{"formula": "amorphous Hf53Ta26Si12Ti9 oxide", "xc": "r2SCAN+rVV10", "remark": "a learned potential made the glass", "material density [g/cc]": 7.611, "Young modulus [GPa]": 116.487, "cation coordination number (mean)": 5.849, "avg. bond length [Å]": 2.014, "E_form [eV per atom]": -3.384}
{"formula": "amorphous Co40Fe40Y20", "xc": "r2SCAN meta-GGA", "remark": "a learned potential made the glass", "material density [g/cc]": 6.91}
{"formula": "amorphous 52ZrO2-33BaO-15HfO2 (mol%)", "xc": "r2SCAN+rVV10", "remark": "a learned potential made the glass", "material density [g/cc]": 5.85}
{"formula": "amorphous 19.8Ta2O5-33.5TiO2-46.7TeO2 (mol%)", "xc": "r2SCAN+rVV10", "remark": "a learned potential made the glass", "material density [g/cc]": 5.840, "Young modulus [GPa]": 71.192, "cation coordination number (mean)": 4.979, "avg. bond length [Å]": 1.946, "E_form [eV per atom]": -2.379}
{"formula": "amorphous Fe70Co17B8Hf5 alloy", "xc": "r2SCAN meta-GGA", "remark": "a learned potential made the glass", "material density [g/cc]": 8.31}
{"formula": "amorphous 80Al2O3-20B2O3 (mol%)", "xc": "r2SCAN+rVV10", "remark": "a learned potential made the glass", "material density [g/cc]": 3.036, "Young modulus [GPa]": 152.414, "cation coordination number (mean)": 4.362, "avg. bond length [Å]": 1.754, "E_form [eV per atom]": -3.073}
{"formula": "amorphous Si53Al47 oxynitride with 39% N", "xc": "r2SCAN+rVV10", "remark": "a learned potential made the glass", "material density [g/cc]": 2.95}
{"formula": "amorphous W73Ni27 alloy", "xc": "r2SCAN meta-GGA", "remark": "a learned potential made the glass", "material density [g/cc]": 16.897, "average atomic coordination": 12.604, "avg. bond length [Å]": 2.772, "E_form [eV per atom]": 0.295}
{"formula": "a-Ge27Se73", "xc": "a learned potential", "mass density ρ_m [g/cc]": 3.868, "atomic density [atoms/nm³]": 30.149, "average coordination number Z": 2.543}
{"formula": "amorphous Co71Fe18B11", "xc": "r2SCAN meta-GGA", "remark": "a learned potential made the glass", "material density [g/cc]": 8.363, "average atomic coordination": 12.415, "avg. bond length [Å]": 2.470, "E_form [eV per atom]": 0.046}
{"formula": "amorphous Al55Sc35Si10 oxide", "xc": "r2SCAN+rVV10", "remark": "a learned potential made the glass", "material density [g/cc]": 3.23}
{"formula": "amorphous Si40Al30Sc17La13 oxide", "xc": "a learned potential", "mass density ρ_m [g/cc]": 3.310, "atomic density [atoms/nm³]": 74.505, "mean coordination number (CN) of cations": 4.798}
{"formula": "amorphous Cu52Mo48 alloy", "xc": "r2SCAN meta-GGA", "remark": "a learned potential made the glass", "material density [g/cc]": 9.481, "average atomic coordination": 12.487, "avg. bond length [Å]": 2.707, "E_form [eV per atom]": 0.296}
{"formula": "amorphous Co75Hf19Ga6", "xc": "r2SCAN meta-GGA", "remark": "a learned potential made the glass", "material density [g/cc]": 10.6}
{"formula": "amorphous In50Sn50 oxide", "xc": "r2SCAN+rVV10", "remark": "a learned potential made the glass", "material density [g/cc]": 6.786, "Young modulus [GPa]": 115.496, "cation coordination number (mean)": 5.782, "avg. bond length [Å]": 2.111, "E_form [eV per atom]": -1.772}
{"formula": "amorphous Zr56Ti19Ta15Al10 oxide", "xc": "r2SCAN+rVV10", "remark": "a learned potential made the glass", "material density [g/cc]": 5.368, "Young modulus [GPa]": 119.688, "cation coordination number (mean)": 5.912, "avg. bond length [Å]": 2.047, "E_form [eV per atom]": -3.439}